{"formula": "monoclinic ZrO2", "sg": "P21/c", "case": "C on O's site next to Sr on Zr's site, in its lowest form at each charge", "xc": "HSE06", "remark": "a charge isn't stable at this strain; not checked against measurements", "change in formation energy at +2% biaxial strain in the (001) plane (charge 0) [meV]": -298}